When Sn on Hf's site next to W on Hf's site in monoclinic HfO2 (space group P21/c) (charge 0, spin 1, about C1 symmetry, nucleus: Hf with 7 O at 2.05 to 2.24 Å, 3.56 Å from the atom with the most spin, mean of 2 alike) is calculated with HSE06 (remark: hardly checked against measurements for such a metal; the isotropic part lacks core polarization), the ¹⁷⁷Hf Fermi contact hyperfine interaction is 4.87 MHz and the ¹⁷⁷Hf anisotropic hyperfine parameter b (A∥ = a + 2b) is 0.23 MHz.
We ran r2SCAN+rVV10 on the reaction C=C + HBr → C(Br)-CH of one molecule with one C=C bond in hydrogenated amorphous carbon (a-C:H) with 36% H (modelled as C96H54) (mean over 3 typical bonds) (remark: this method missed its lab check on reaction energies; the glass is a bond-switching model; many such bonds gave no path) and found that its ΔE_r with respect to the isolated gas molecule and the empty glass host (exothermic if < 0) is 1.23 eV.
When intact Si–O bond near the amorphous Al2O3/amorphous SiO2 interface (0.4 Å into the amorphous Al2O3 from interface 1, total charge 0, reaction: Si-O + H2 → Si-H + H-O) is calculated with HISS (remark: one path at one site in one model; not checked against measurements), the ΔE_rxn is 0.79 eV.
When the reaction GeH3SiH3(g) + H* → GeH3* + SiH4(g) (exchange with a surface group; the molecule's Ge atom gives one of its own H atoms to the leaving group, and takes the surface's) at a surface Si atom on H-covered Si(001)-2×1 (2.36 nm² cell) is calculated with RPBE//r2SCAN+rVV10 (remark: not checked against measurements), the ΔE‡ relative to the adsorbed reactants is 1.28 eV, the energy of the activated complex with the isolated reactants taken as zero is 1.65 eV, the reverse barrier height measured from the adsorbed product state is 1.61 eV and the overall activation energy (maximum energy increase from any state to any later state, including desorption) is 1.65 eV.
When NH3* on Ir(211) at an EtCp precoverage of 1.6 nm⁻² (1.82 nm² surface supercell) is calculated with RPBE//rev-vdW-DF2 (remark: the same calculation in rev-vdW-DF2 missed its lab check on clean surfaces; the clean surface's cell may differ in width), the weakening of adsorption relative to the clean surface (positive if weaker) is 0.38 eV.
When an H atom (of a hydroxyl; nearest O at 0.990 and 1.78 Å; its O has Ga at 1.92 Å (which has 4 O), Ga at 1.94 Å (5 O)) at interstitial H (charge +1; as a hydroxyl; nearest metals Ga at 2.4 Å, Ga at 2.4 Å, Ga at 2.6 Å, Ga at 2.9 Å and Ga at 2.9 Å) in non-crystalline Ga-Zn oxide of metal composition Ga:Zn = 2:1 is calculated with LAK on r2SCAN geometries (remark: such values missed their lab check, which had only other elements; a learned potential made the glass; includes a lasting rearrangement of the glass), the C_Q(²H) is 0.215 MHz and the quadrupolar asymmetry is 0.10.
When wurtzite AlN with Zn on 8.33% of the cation sites and Zr on 8.33% of the cation sites ((0001) film at +3% biaxial strain, one quasi-random Al40Zn4Zr4N48 cell, lowest unconstrained path found for polarization reversal in 48 formula units) is calculated with r2SCAN+rVV10 (remark: not checked against measurements), the polarization reversal barrier is 67.5 meV per formula unit.
We ran r2SCAN molecular dynamics on one impact of a neutral 25 eV Ar atom on low-quartz SiO2(0001) with 9.7 geminal silanol groups per square nanometre (incident along the normal, aimed at a point 0.1 Å from the highest Si atom, on a line that passes 1.36 Å from O at the top and 1.42 Å from O 0.2 Å below the top, slab at 0 K, depths below the host's highest atom, negative above it) (remark: one trajectory, not a mean) and found that its depth of the projectile at t = 1.2 fs is -3.02 Å, its depth of the projectile at t = 7.1 fs is -2.37 Å, its depth of the projectile at t = 13 fs is -1.73 Å, its depth of the projectile at t = 20.4 fs is -1.01 Å, its depth of the projectile at t = 27.6 fs is -0.53 Å and its depth of the projectile at t = 32.1 fs is -0.39 Å.
We ran HSE06 ΔSCF on r2SCAN geometries on a Zn atom (with a share of the trapped electrons; neighbours O at 1.90, 2.03 and 2.09 Å; nearest metal Zn at 2.43 Å; 2.95 Å from the defect) at interstitial H (charge -1; as a hydroxyl; nearest metals Zn at 2.5 Å, Zn at 2.5 Å, In at 2.7 Å, In at 2.9 Å and Zn at 3.0 Å) in amorphous In-Zn oxide (In:Zn = 1:2) (remark: not checked against measurements; a learned potential made the glass; it may ionize in a larger cell; metals trap two of the electrons, and in HSE06 such forms are almost never as stable as charge +1; includes a lasting rearrangement of the glass; without the cell's charged background, about 0.2 eV higher per unit of positive charge) and found that its Zn 2p XPS binding energy shift vs. the mean over Zn atoms in the defect-free film is -0.06 eV.
We ran RPBE on r2SCAN geometries on interstitial La in amorphous Ta75Si25 (optimized from starting points in the largest free-volume pockets, avg. over sites) (remark: the same calculation in r2SCAN missed its lab check; a learned potential made the glass; other atoms move most in some hops; single hops understate the barrier to diffusion) and found that its migration barrier of the lowest-energy single hop, relative to its starting site is 2.16 eV and its E_sol at the TS of the minimum-barrier hop (vs. bulk La) is 5.15 eV.
When migration of the nickel interstitial in cubic CaF2 (path: the lowest for long-range travel, charge +2) is calculated with HSE06 (remark: a rival form or path lies close; the supercell may bias an open shell's anisotropy; not checked against measurements), the strain derivative of the migration barrier for biaxial strain in the (001) plane (tensile positive), minimum over orientations is -124 meV/%, the rate of change of the diffusion barrier with equibiaxial tensile strain in the (001) plane, highest value over orientations is -46 meV/%, the lower limit over orientations of the slope of hopping barrier versus tensile strain, uniaxial loading along [110] is -116 meV/% and the highest change in migration barrier per unit tensile strain over all orientations, uniaxial stress along [110] is 53 meV/%.
We ran r2SCAN+rVV10 on MoSSe bilayer on the AbA BcB-to-AbA CaC sliding path, upper layer Se-Mo-S and lower layer S-Mo-Se (bottom to top) (under -4% biaxial strain, stacking listed bottom to top, anions in uppercase) (remark: not checked against measurements) and found that its FK-model line energy of a shear stacking boundary is 0.891 eV/nm, its FK-model line energy of a tensile stacking boundary is 1.426 eV/nm and its Frenkel–Kontorova width of a tensile-type domain wall is 8.28 nm.